harmonic transition-state theory on r2SCAN+rVV10//rev-vdW-DF2 run on the reaction Ir(MeCp)(chd)* + O* → Ir(chd)* + cyclo[C(CH3)(O)CHCHCHCH]* on Ir(111) precovered with 5.0 O per nm², 1.61 nm² cell, chd: 1,3-cyclohexadiene (remark: the same calculation in rev-vdW-DF2 missed its lab check on clean surfaces' barriers; the path may rise further; only an estimate, as no saddle converged; may be too fast, as any rise to the separated fragments isn't counted) finished: log10 of the forward reaction rate per site in s⁻¹ at unit coverages and 200 °C = -9.0, log10 of the forward reaction rate per site in s⁻¹ at unit coverages and 300 °C = -4.9, log10 of the forward reaction rate per site in s⁻¹ at unit coverages and 400 °C = -2.1
HSE06 ΔSCF on r2SCAN+rVV10 geometries run on (0001) surface of α-quartz (SiO2) with 9.7 geminal silanol groups per nm², C atom (in a molecule with no bond to the surface; bonded to H, O and 2 C) of intact adsorbed iPrOH, coverage 0.70 per nm² (remark: not checked against measurements) finished: C 1s binding energy shift with respect to C bonded to H, O and 2 C in the free isopropanol molecule = -0.20 eV
rev-vdW-DF2 run on the reaction SiH4* → SiH3* + H* on Co/Si-terminated CoSi(100) precovered with 1.3 iPr-amd per nm², 1.56 nm² cell, iPr-amd: N,N'-diisopropylacetamidinate (remark: this method missed its lab check on clean surfaces' barriers; it may split as it lands; the saddle has no imaginary mode on a rigid slab; the saddle is mainly another motion than the bond's breaking) finished: Ea from the adsorbed reactant = 0.05 eV
HSE06 run on B substituting for Si at the Σ3 (111)[1-10] symmetric tilt grain boundary in diamond-cubic Si, charge -1, one solute atom per 1.16 nm² (remark: not checked against measurements; no finite-size charge correction) finished: solute segregation energy to the lowest-energy site from a substitutional site in bulk Si (negative if bound) = 0.01 eV
r2SCAN ΔSCF on r2SCAN+rVV10 geometries run on a-HfO2 functionalized with OH at 6.7 groups/nm², surface Hf atom (bonded to 6 O, and to Cl of the adsorbate; 3.3 Å below the adsorbate-free surface's top heavy atom) beside intact adsorbed GaCl3, coverage 0.84 per nm² (remark: its lab check passed, but had no case like this; one small patch, and a learned potential made the glass; a bond of the surface opens; less sure for a transition metal in a compound) finished: Hf 4f7/2 relative binding energy (substrate line set to zero) = 0.30 eV, initial-state contribution to the Hf 4f7/2 core-level shift relative to the substrate peak = 0.28 eV, Hf 4f7/2 core-level shift from the substrate line (final-state part only) = 0.02 eV
rev-vdW-DF2 run on the transition state for diffusion of F into the Sc-terminated ScSi(010) surface, axes c < a < b, the most weakly bound atom of an adsorbed layer of 10.3 F atoms/nm² (6 per cell), with the others left on the surface, between its most stable site on the surface and that up to 2.15 Å deep (remark: the saddle leads to a state with another adatom moved) finished: maximum displacement of a substrate atom due to all F atoms in the supercell = 2.12 Å, substrate distortion energy E_dist per cell from all fluorine atoms combined = 6.68 eV
optB88-vdW//rev-vdW-DF2 run on [CH3][N]1[SiH2]2[N]([CH3])[C]12[CH3] adsorbed on Ni/Si-terminated NiSi(010) (axes b < a < c) (remark: the same calculation in rev-vdW-DF2 missed its lab check; a bond is so stretched that an adsorbate may be little more than its pieces; some starts fell apart, so it may be short-lived) finished: E_form using CH4, NH3, SiH4 and H2 gases as references = 2.13 eV
HSE06 run on alpha-Al2O3 (R-3c), Ge_Al–C_Al center, charge +1, spin 1/2, about C3 symmetry, nucleus: Al with 6 O at 1.79 to 2.16 Å, 3.14 Å from the atom with the most spin, mean of 3 alike (remark: the isotropic part lacks core polarization) finished: principal ²⁷Al hyperfine coupling of smallest magnitude = 13.7 MHz, intermediate-magnitude principal component of A(²⁷Al) = 13.9 MHz, largest-magnitude principal value of the ²⁷Al hyperfine tensor = 18.1 MHz
ωB97M-V//ωB97X-D3(BJ) run on gas-phase ligand-exchange reaction ReF6 + SiH2Cl2 → ReHF5 + SiHCl2F finished: κ_Eckart (highest TS, 100 °C) = 1, κ_Eckart (highest TS, 200 °C) = 1, κ_Eckart (highest TS, 300 °C) = 1, κ_Eckart (highest TS, 400 °C) = 1
PBEsol run on adsorbed Sb5 cluster on the basal plane of monolayer 1T-PtSe2, unreacted with the surface (remark: the same calculation in r2SCAN+rVV10 missed its lab check; the flat form isn't level) finished: energy of the heaped or upright form relative to the flat-lying form = -0.90 eV
PBEsol on r2SCAN+rVV10 geometries run on a free-standing (001) film of 6 cation layers cut from monoclinic (P21/c) HfO2, 2×1 cell, bare, doped with 1 Be for Hf and 1 O vacancy per 53 Å² cell, dopants in the outermost cation layer (remark: not checked against measurements) finished: solution energy per Be from wurtzite-type (B4) BeO, precipitating monoclinic HfO2 = 0.456 eV per Be, E_vac offset change vs. undoped film (dopant-side face − far face) = -0.20 eV
r2SCAN run on Mo (Im-3m), cleavage through a sheet of Mn on Mo sites in the (100) plane, 2.52 Mn per nm² or 1 per 4 primitive cells of the plane, neutral cell, cut between atomic planes 1.58 Å apart, with Mn in the crystal before cleaving (remark: r2SCAN probably overstates the clean faces' magnetism) finished: QTAIM atomic charge q(Mn) = 0.20 e, nearest Mn–Mo separation = 2.741 Å, μ(Mn) = 3.31 Bohr magnetons, expansion perpendicular to the sheet = -0.02 Å